Computed values

Task: estimate the r²SCAN result for NpMn$_{2}$Si$_{2}$ in I4/mmm.
Answer: ρ 7.89 g/cm^3, energy above the convex hull of competing phases -122 meV atom⁻¹, E$_{coh}$ 4.60 eV atom⁻¹ and density of states at the Fermi level 0.28 per eV per atom

Task: estimate the HSE06 result for Y(SeH)Se in P21/m.
Answer: theoretical energy gap 2.43 eV

Task: estimate the r²SCAN result for LaScAl$_{2}$ in P4/mmm.
Answer: volume per atom 23.3 Å^3/atom

Task: estimate the r2SCAN+U result for spinel NiFe2O4 in Fd-3m.
Answer: ρ 5.16 g/cm^3 and energy above the convex hull of competing phases 126 meV atom⁻¹
Experiment gives NiFe2O4 (Fd-3m) a density of 5.38 g/cm³ (theoretical (fully dense) density).

Q: What does r²SCAN give for zinc-blende BP in F-43m?
A: The optical dielectric constant calculated with r2SCAN is 8.74.
Experimentally, it has an electronic permittivity of 8.2 (zinc-blende).

Task: estimate the r²SCAN result for titanium diberyllide in Fd$\bar{3}$m.
Answer: ρ 3.29 g/cm^3, energy above the convex hull of competing phases -38 meV atom⁻¹, E$_{coh}$ 4.35 eV atom⁻¹ and density of states at the Fermi level 0.34 per eV per atom
As measured, TiBe2 (Fd-3m) has a density of 3.23 g/cm³.

Task: estimate the r²SCAN result for fcc copper.
Answer: ρ 9.22 g/cm^3, energy above the convex hull of competing phases 0 meV atom⁻¹, E$_{coh}$ 3.89 eV atom⁻¹ and density of states at the Fermi level 0.285 per eV per atom
In the lab, it shows a density of 8.93 g/cm³ (fcc) and a cohesive energy of 337 kJ/mol (fcc, 0 K).

Task: estimate the r²SCAN result for HoAu$_{2}$Si$_{2}$ in I4/mmm (remark: 4f levels left out).
Answer: theoretical energy gap 0.00 eV

Task: estimate the PBE+U result for BiVO3 in Cc.
Answer: formation energy per atom -1.97 eV atom⁻¹

Task: estimate the HSE06 result for tetragonal potassium azide.
Answer: theoretical energy gap 5.53 eV

Q: What does r²SCAN give for Y$_{3}$Ni$_{2}$Ge$_{3}$Si in Fdd2?
A: The magnetization M is 0.00 Bohr magnetons per atom.

Task: estimate the r2SCAN+rVV10 with independent particles and HSE06's gap, at long wavelengths result for lead chloroiodide in P4/nmm (gap: HSE06, wavelength: 589, thickness: 500).
Answer: independent-particle refractive index in the long-wavelength limit 2.53 and Δn(ω→0) in the IPA 0.088